{"compound": "VAlO3(100) surface", "space_group": "No. 11", "system": "slab thickness = 19.6 Å", "method": "vdW-DF2", "remark": "not the ground state", "magnetic moment [μB/atom]": 0.40}
{"compound": "MnRuCoSn(110) surface", "space_group": "No. 216", "system": "slab thickness = 4.3 Å", "method": "PBEsol+SOC", "magnetic moment [μB/atom]": 0.94}